Calculated properties

La2RhPdGe4 [Amm2], (110) surface, 6.2 Å film
functional: r²SCAN
calculated band gap: 0.00 eV

VWGe4 [P4/mmm]
functional: PBEsol
volume: 14.6 Å³ per atom

monoclinic ordered TiSe2.5S0.5 [Pm, #6]
functional: GFN1-xTB (tight binding)
volume: 18.0 Å³ per atom

monoclinic AuNb4 (001) surface [C2/m, #12], 5.4 Å slab
functional: r²SCAN+rVV10
density of states within about 0.2 eV of the Fermi level: 1.042 states/eV per atom

SrAg2Te2 [P-3m1], (10-11) surface, 10.6 Å film
functional: HISS
electron affinity: 2.72 eV

CaPt3Cu2 [P6/mmm], neutral Ca-on-Cu antisite, 36-atom cell, from the pure elements
functional: PBEsol
formation energy: -0.16 eV

Ca2CuN2 [I4/mmm]
functional: r²SCAN
density of states within about 0.4 eV of the Fermi level: 0.601 states/eV per atom

TaWS3Se [Pm], sheet, 3 layers
functional: HSE12+SOC
density of states within about 0.2 eV of the Fermi level: 0.232 states/eV per atom

trigonal InYSe3 [P3m1, #156], neutral V_Se defect (next to 1 In), 35-site supercell, all Δμ = 0 relative to the elemental phases
functional: r²SCAN+D3(BJ)
formation energy: 2.22 eV

orthorhombic Sc4SbTe3 [Cmmm, #65], As_Sb defect, substitution level 1/4
functional: PBEsol
density of states within about 0.4 eV of the Fermi level: 0.618 states/eV per atom

cubic Pd7Te [Fm-3m, #225], neutral V_Pd defect (next to 12 Pd), 32-atom supercell
functional: r²SCAN
mean outward shift of the defect site's first shell of neighbours: -0.029 Å
largest shift of a host atom: 0.029 Å

trigonal Ta2ZrK3O9 [P-3m1, #164]
functional: HSE06
density of states within about 0.4 eV of the Fermi level: 0.347 states/eV per atom

monoclinic Sn3Nb2S10 [C2/m, #12]
functional: rev-vdW-DF2
formation energy: -0.74 eV per atom

rhombohedral InTl2YBr6 [R3, #146], Pb_Tl defect (site 2 of 2), substitution level 1/6
functional: r²SCAN
substitution energy: 1.63 eV

CaPS3, two-dimensional (2D) nanosheet
functional: PBEsol+D3(BJ)
calculated widest gap near the Fermi level: 2.593 eV
calculated gap between filled and empty levels: 2.593 eV

trigonal TlHgCsCl6 [P312, #149]
functional: N12-SX
calculated smallest direct gap: 3.257 eV

PdIn4 [P4/nbm]
functional: LDA
density of states within about 0.2 eV of the Fermi level: 0.386 states/eV per atom

monoclinic VNb3As4Te4 [C2, #5]
functional: HSE06
largest spin moment on one atom: 2.259 μB

triclinic RuCo3Rh2 [P-1, #2]
functional: r²SCAN
density of states within about 0.4 eV of the Fermi level: 1.096 states/eV per atom
spin polarisation near the Fermi level: -33.18 %
largest spin moment on one atom: 2.089 μB

Ni3GeSi [P-6m2], (11-20) surface, 9.5 Å film
functional: r²SCAN
work function: 4.98 eV

YbPb [P4/mmm], (101) surface, 11.0 Å film
functional: PBEsol
surface energy: 0.68 J/m²

tetragonal MnGe2 [I4/mcm, #140]
functional: MACE-MPA-0 (machine-learned potential)
volume: 15.3 Å³ per atom

cubic Ti3Te (111) surface [Pm-3m, #221], 9.4 Å slab
functional: mBEEF
work function: 3.89 eV

Rh4Co [C2/m], (001) surface, 16.8 Å film
functional: PBEsol+DMFT
largest lasting moment of a d shell in the paramagnet: 1.100 μB
largest instantaneous moment of a d shell: 1.778 μB
mass enhancement of the quasiparticles: 1.784